DFT results

BGa3P4 (space group P-4m2) was studied in GFN1-xTB (tight binding), where its polycrystalline shear modulus in the Voigt-Reuss-Hill approximation equals 43.58 GPa, its polycrystalline Young's modulus (Hill) equals 111.5 GPa, its C11 equals 145.7 GPa, its C12 equals 41.00 GPa, its C13 equals 61.80 GPa and its C33 equals 139.6 GPa.
Within PET-OMat-S+D3(BJ) (machine-learned potential), Cs2La2ZnCdS6 (space group Amm2) is found to have a polycrystalline shear modulus in the Voigt-Reuss-Hill approximation of 14.64 GPa, a polycrystalline Young's modulus (Hill) of 36.80 GPa, a ν_H of 0.257, a longitudinal acoustic velocity (polycrystalline average) of 3.242 km/s, a polycrystalline shear wave velocity of 1.854 km/s and a Θ_D (elastic) of 198.1 K.
Within MACE-MPA-0 (machine-learned potential), Rb3ClBr2 (space group P-3m1) is found to have a polycrystalline shear modulus in the Voigt-Reuss-Hill approximation of 6.67 GPa, a polycrystalline Young's modulus (Hill) of 16.99 GPa, a C11 of 21.08 GPa, a C12 of 7.21 GPa, a C13 of 9.59 GPa and a C33 of 17.58 GPa.
CaClNaSe (space group R3m) was studied in PBEsol, where its polycrystalline shear modulus in the Voigt-Reuss-Hill approximation equals 15.75 GPa, its polycrystalline Young's modulus (Hill) equals 39.89 GPa, its C11 equals 59.04 GPa, its C12 equals 20.33 GPa and its C13 equals 16.45 GPa.
Al7AuSr2 (space group P-4m2) was studied in MACE-MPA-0 (machine-learned potential), where its polycrystalline shear modulus in the Voigt-Reuss-Hill approximation equals 17.62 GPa, its polycrystalline Young's modulus (Hill) equals 48.01 GPa, its C11 equals 95.67 GPa, its C12 equals 23.81 GPa, its C13 equals 47.39 GPa and its C33 equals 103.4 GPa.
Al2GaN3 (space group C222) was studied in r2SCAN, where its polycrystalline shear modulus in the Voigt-Reuss-Hill approximation equals 124.8 GPa, its polycrystalline Young's modulus (Hill) equals 311.7 GPa, its ν_H equals 0.248, its empirically estimated Vickers hardness equals 18.85 GPa and its longitudinal acoustic velocity (polycrystalline average) equals 9.344 km/s.
FLi (space group Fm-3m) was studied in PET-OMAD-S (machine-learned potential), where its polycrystalline shear modulus in the Voigt-Reuss-Hill approximation equals 56.11 GPa, its polycrystalline Young's modulus (Hill) equals 138.0 GPa, its ν_H equals 0.230, its longitudinal acoustic velocity (polycrystalline average) equals 7.713 km/s, its polycrystalline shear wave velocity equals 4.570 km/s and its Θ_D (elastic) equals 753.0 K. In experiments on FLi (Fm-3m), the shear modulus is 49 GPa, the Young's modulus is 91 GPa, the Poisson's ratio is 0.216 (NaCl structure, polycrystal, 298 K, Voigt-Reuss-Hill average of single-crystal constants, from single-crystal elastic constants), the longitudinal speed of sound is 7.2 km/s (298 K), the transverse speed of sound is 4.31 km/s and the Debye temperature is 732 K (measured at about half the Debye temperature).
Within SevenNet-0 (machine-learned potential), Nb2Se6Sr (space group C2/m) is found to have a polycrystalline shear modulus in the Voigt-Reuss-Hill approximation of 11.06 GPa, a polycrystalline Young's modulus (Hill) of 30.23 GPa, a ν_H of 0.367, a longitudinal acoustic velocity (polycrystalline average) of 3.391 km/s, a polycrystalline shear wave velocity of 1.554 km/s and a Θ_D (elastic) of 167.6 K.